First-principles data

compound	system	method	remark	ΔE_diss(0 K) [eV]
gas-phase dissociation P(tBu)Cl2 → P(tBu)Cl + Cl	-	PBE0-D3(BJ)//ωB97X-D3(BJ)	not checked against measurements	3.46
cleavage of the Co(CO)₂–CO bond in gas-phase Co(CO)₃	-	PBE0-D3(BJ)//ωB97X-D3(BJ)	not checked against measurements; the double hybrid and the other functionals disagree	1.42
cleavage of the Se(NH₂)–Cl bond in gas-phase SeCl(NH₂)	-	CCSD(T)//ωB97X-D3(BJ)	not checked against measurements	2.54
cleavage of the ZrBr–Cl bond in gas-phase ZrClBr	-	r2SCAN-D4//ωB97X-D3(BJ)	not checked against measurements; a ground state's spin is unsure	5.28
the gas-phase dissociation MoOCl(NH2) → MoOCl + NH2	-	r2SCAN-D4//ωB97X-D3(BJ)	not checked against measurements; a ground state's spin is unsure	3.62
the gas-phase dissociation SiF4(NH3) → SiF3(NH3) + F	-	ωB97M-V//ωB97X-D3(BJ)	not checked against measurements	6.88
the gas-phase dissociation Pt(CO)2(CNMe) → Pt(CO)2 + CNMe	CNMe: methyl isocyanide	PBE0-D3(BJ)//ωB97X-D3(BJ)	not checked against measurements	1.32
cleavage of the Sn(OAc)–OAc bond in gas-phase Sn(OAc)₂	-	r2SCAN-D4//ωB97X-D3(BJ)	not checked against measurements	3.90
cleavage of the BH(CO)–H bond in gas-phase BH₂(CO)	-	CCSD(T)//ωB97X-D3(BJ)	not checked against measurements	3.89
the gas-phase dissociation InCl2(SMe) → InCl2 + SMe	-	r2SCAN-D4//ωB97X-D3(BJ)	not checked against measurements	2.65
cleavage of the GaO–I bond in gas-phase GaOI	-	r2SCAN-D4//ωB97X-D3(BJ)	not checked against measurements	2.57
cleavage of the CO–Br bond in gas-phase COBr	-	B2GP-PLYP-D3(BJ)//ωB97X-D3(BJ)	not checked against measurements	-0.08
cleavage of the GeH₂(OH)–OH bond in gas-phase GeH₂(OH)₂	-	B2GP-PLYP-D3(BJ)//ωB97X-D3(BJ)	not checked against measurements	4.47
cleavage of the BF₂–I bond in gas-phase BF₂I	-	ωB97M-V//ωB97X-D3(BJ)	not checked against measurements	3.53
gas-phase dissociation MoCp2 → MoCp + Cp	-	B2GP-PLYP-D3(BJ)//ωB97X-D3(BJ)	not checked against measurements	5.70
cleavage of the SiH₂(NiPr₂)–H bond in gas-phase SiH₃(NiPr₂)	-	CCSD(T)//ωB97X-D3(BJ)	not checked against measurements	3.78